| compound | space group | system | theory | remark | result | expt. |
|---|---|---|---|---|---|---|
| tantalum niobium nitride TaNbN$_2$ | No. 189 | - | r2SCAN | - | cell length a 5.100 Å; lattice parameter c 5.762 Å; volumetric mass density 11.59 g/cm^3; avg. NN distance r$_{NN}$ 2.227 Å; shortest interatomic distance 2.225 Å | - |
| Mg7Al | I4/mmm | - | vdW-DF-cx | doubtful | D(E) averaged from about 0.4 eV below to about 0.4 eV above E$_F$ 0.449 states/eV per atom | - |
| KOsF6 | R-3 | (11-20) surface, 3.8 Å film | optPBE-vdW | - | ionisation energy 7.27 eV | - |
| Zr2Si | I4/mcm | Ru substituting for Si, 1 in 8 | PET-MAD-S 1.6 (machine-learned potential) | - | substitution energy E$_{sub}$ 1.93 eV | - |
| zirconium vanadium silicide Zr$_2$VSi$_2$ | No. 127 | - | r2SCAN | - | D(E) averaged from about 0.4 eV below to about 0.4 eV above E$_F$ 0.623 states/eV per atom | - |
| potassium tetrafluoromanganate(III) (KMnF$_4$) | No. 14 | (010) slab, thickness t = 3.8 Å | HSE06 | - | avg. NN distance r$_{NN}$ 1.948 Å; distance between the top and bottom atomic planes of the slab 2.358 Å; shortest interatomic distance 1.783 Å | - |
| intermetallic MnAu$_2$Zn | No. 225 | - | LDA | - | magnetic moment 0.97 μB per atom | MnAu2Zn (B2, Pm-3m): saturation moment per atom 1.15 μB |
| Mg6MnFeO8 | P4/mmm | S substituting for O (next to 6 Mg), 1 in 16 | OFR2 | - | D(E) averaged from about 0.4 eV below to about 0.4 eV above E$_F$ 0.128 states/eV per atom; spin polarization near the Fermi level 96.48 %; M$_{tot}$ per cell 2 Bohr magnetons; maximum atom-resolved spin moment 4.373 Bohr magnetons | - |
| tetra-auricupride (AuCu) | - | - | r2SCAN | - | D(E) averaged from about 0.4 eV below to about 0.4 eV above E$_F$ 0.282 states/eV per atom | - |
| Ca$_4$N$_2$BrI | No. 166 | (11-20) slab, thickness t = 9.3 Å | r2SCAN+rVV10+SOC | - | ionisation energy 3.53 eV | - |
| scandium niobium boride ScNb$_2$B$_4$ | No. 71 | (010) slab, thickness t = 5.0 Å | HSE06 | - | D(E) averaged from about 0.2 eV below to about 0.2 eV above E$_F$ 0.557 states/eV per atom | - |
| TiFe6Sn6 | P6/mmm | Sb substituting for Sn (site 1 of 3), 1 in 18 | PET-OMat-S (machine-learned potential) | not the ground state | substitution energy E$_{sub}$ 0.10 eV | - |
| scandium aluminum gallium oxide Sc$_6$AlGaO | No. 216 | - | HSE06 | - | longitudinal acoustic velocity (polycrystalline average) 6.341 km s⁻¹; shear sound speed (polycrystalline) 3.624 km s⁻¹; Debye temperature Θ$_D$ from the average sound velocity 450.0 K | - |
| calcium lanthanum aluminum silicide CaLaAl$_2$Si$_2$ | No. 164 | hafnium dopant on a calcium site, 1 out of 4 | r2SCAN+D3(BJ) | - | substitution energy E$_{sub}$ 0.73 eV | - |
| molybdenum platinum carbide Mo$_2$PtC | No. 164 | (10-10) slab, thickness t = 10.0 Å | PBEsol | - | work function φ 4.27 eV | - |
| BaAg$_2$SiSTe$_3$ | No. 1 | neutral sulfur on the tellurium site (site 2 of 3), vs. pure elements, 32 atoms/cell | LDA | doubtful: it includes the strain energy of another functional's geometry | ΔE$_f$ -0.74 eV | - |
| intermetallic TaNb$_3$Ru$_2$ | No. 38 | - | r2SCAN+D3(BJ)-ATM+SOC | doubtful: the average over energy may be far from the value at the Fermi level itself, and can even change the other way | D(E) averaged from about 0.4 eV below to about 0.4 eV above E$_F$ 0.806 states/eV per atom | - |
| Mn$_6$BGe$_2$ | No. 189 | - | r2SCAN | - | mean atomic volume 12.8 Å³ per atom | - |
| Ni2AgIn2 | - | (0001) film, about 10 Å thick (on the ordered crystal's own axes) | LDA | - | D(E) averaged from about 0.2 eV below to about 0.2 eV above E$_F$ 0.601 states/eV per atom | - |
| Mn3Sb | - | (111) film, about 9 Å thick | PBEsol | - | work function φ 4.36 eV | - |
| Sc2HfIn | P4/mmm | (110) surface, 9.2 Å film | r2SCAN | - | D(E) averaged from about 0.2 eV below to about 0.2 eV above E$_F$ 1.010 states/eV per atom | - |
| hafnium manganese silicide HfMnSi | No. 62 | arsenic dopant on a silicon site, 25% As doping | PBEsol | - | cell length a 6.464 Å; b 3.635 Å; lattice parameter c 7.526 Å; average bond length at the dopant site (9 nearest neighbors) 2.598 Å; volume change per atom 0.924 % | - |
| Sc$_5$GeSe$_5$ | No. 12 | - | PBEsol | without LO-TO splitting | ω$_{max}$(Γ) 264 1/cm | - |
| intermetallic TiNbMo$_4$Ru$_2$ | No. 166 | (10-10) slab, thickness t = 3.8 Å | PET-OMAD-S (machine-learned potential) | - | surface energy σ 2.68 J m⁻² | - |